[r2SCAN] CoNaGeO₄ (P2₁/m): bulk elastic modulus = 103 GPa